DFT results

| crystal | space group | theory | result |
|---|---|---|---|
| ordered Ba₀.₅Sr₀.₅ZnBi₂ | I4mm | r2SCAN+rVV10 | real relative permittivity (n² − k²) at 633 nm 11; dielectric loss factor ε″ at 633 nm wavelength 9.1 |
| cubic perovskite thallium manganese fluoride | - | r2SCAN+U | minimum manganese–fluorine bond distance d_min 2.12 Å; minimum thallium–fluorine bond distance d_min 3.00 Å |
| intermetallic Fe₅Pd₆Pt | Immm | r2SCAN | average volume of iron atoms by Bader partitioning 10.9 Å³; average volume of palladium atoms by Bader partitioning 15.9 Å³; average volume of platinum atoms by Bader partitioning 17.9 Å³ |
| Rb2Cu2Mo3O12 | C2/c | r2SCAN+U | E_hull 13 meV atom⁻¹; ρ_calc 3.91 g/cm³ |